{"formula": "α-cristobalite SiO2(101) with 4.9 single silanols per nm²", "case": "band of the Si-O stretch of OH bonded to Si (mixed with the bend of OH bonded to Si; motion of the slab's own bonds; 6 modes per cell) at the reacting site before the step La-O-H* + HfCl4 → La-O-HfCl3* + HCl (earlier: LaCp3 binds at O-H and loses Cp as CpH, then H2O replaces the grafted group's Cp with OH, releasing CpH (twice)), 1.6 nm² cell", "xc": "r2SCAN+rVV10", "remark": "other bonds also changed, which the equation doesn't show", "mean length of the stretching bonds [Å]": 1.635, "Cartesian force constant between the bond's two atoms (along the bond) [eV/Å²]": 25.6, "share of the named motion in the band [%]": 50}